Formula, Symmetry, Functional, Remark, Energy of formation [eV per atom]
Pd5NiGeSi2, Amm2, HSE06, doubtful: it includes the strain energy of another functional's geometry, -0.8
Fe2NiZnN, P4/mmm, PBEsol, -, -0.2
Sr4CaO5, I4/m, WC, doubtful: it includes the strain energy of another functional's geometry, -3.0
Ba2Ag2Cu2SeS3, Cm, r2SCAN, -, -1.1